First-principles data

With RPBE on rescaled rev-vdW-DF2 geometries, we obtain for one Ni atom replacing one Al atom 4.0 Å under the Al-terminated (110) face of Al₃Ta (remark: the same calculation in rev-vdW-DF2 missed its lab check on pure metals) a substitutional defect formation energy E_f (μ_Ni from ferromagnetic bulk Ni, μ_Al from bulk Al) of 0.56 eV.